formula	symmetry	system	theory	remark	average nearest-neighbor outward relaxation at the defect site [Å]	maximum displacement of a host atom from its unrelaxed position [Å]
ordered Sc0.875Ga0.125N	C2/m	neutral missing Sc atom (site 2 of 4), 32-atom supercell	r2SCAN meta-GGA	-	0.128	0.220
BiSb2ScTe6	Cm	neutral missing Sb atom (site 2 of 2), 30-atom supercell	r²SCAN+D3(BJ)	-	-0.004	0.179
InN7Sc4Y2	Imm2	neutral missing N atom (site 2 of 7), 28-atom supercell	r2SCAN meta-GGA	-	0.040	0.100
Fe2Co3Ge	P-3m1	neutral Ge vacancy, 36-atom cell	r2SCAN meta-GGA	-	-0.025	0.035
AlAs6Ga6Sb	R3m	neutral missing As atom (site 5 of 6), 42-atom supercell	r2SCAN meta-GGA	-	-0.229	0.580
As3CoIr4La2	P-4m2	neutral As on the Ir site (site 1 of 3), 30-atom supercell	DFT (PBEsol)	-	0.164	0.175
AlCNNb	P3m1	neutral missing Al atom, 36-atom supercell	r2SCAN meta-GGA	-	0.313	0.340
O4V2Zn	R3m	neutral vanadium on the Zn site (6-fold site), 28-atom supercell	r2SCAN meta-GGA	-	-0.065	0.108
Ir3MgSb4Sr2	P-4m2	neutral Sb on the Ir site (4-fold site), 30-atom supercell	r2SCAN meta-GGA	-	0.313	0.333
GaAlS3	Pnma	neutral Al vacancy, 40-atom cell	r2SCAN meta-GGA	doubtful: the cell, or its vacuum, may be too small for this result	0.197	0.784
Ba3O9Sc2W	P-3m1	neutral missing Sc atom, 30-atom supercell	r2SCAN meta-GGA	-	0.146	0.356
Al2BaSe2Te2	Cccm	neutral missing Se atom, 28-atom supercell	HSE06 hybrid DFT	-	-0.158	0.558
ordered In0.75Ga0.25Te0.75S0.25	Cm	neutral Ga on the S site, 32-atom supercell	r2SCAN meta-GGA	-	-0.157	1.521
Au4In3Sb3	P3m1	neutral Au vacancy (site 1 of 4), 30-atom cell	r2SCAN meta-GGA	-	-0.080	0.389
AlGaMgSe3Te	P1	neutral Ga on the Te site, 35-atom supercell	r2SCAN meta-GGA	-	0.038	0.191
AuOSc3	I4/mcm	neutral missing O atom, 30-atom supercell	r2SCAN meta-GGA	-	0.027	0.062
AgAuPdSc	I-4m2	neutral missing Ag atom, 32-atom supercell	r2SCAN meta-GGA	-	-0.044	0.106
Ag2NaPS4	I-42m	neutral Ag on the P site, 32-atom supercell	r2SCAN meta-GGA	-	0.284	0.703
V2CoNiSi2	P-4m2	neutral Co-on-Si antisite, 24-atom cell	DFT (PBEsol)	-	0.083	0.094
Cd2Hg3ZnS6	P3m1	neutral Hg vacancy (site 2 of 3), 48-atom cell	r2SCAN meta-GGA	-	-0.175	0.190
AsPd2Sc5	Fmmm	neutral missing Pd atom, 32-atom supercell	r2SCAN meta-GGA	-	-0.018	0.260
Ge3Mo4V	C2/c	neutral missing Ge atom (next to 2 Ge and 8 Mo), 32-atom supercell	r2SCAN meta-GGA	-	-0.054	0.250
BiCl6MgRb	P312	neutral missing Cl atom, 27-atom supercell	r2SCAN meta-GGA	-	0.104	0.513
GeSi5	C2	neutral missing Si atom (site 5 of 6), 48-atom supercell	r2SCAN meta-GGA	-	-0.290	0.459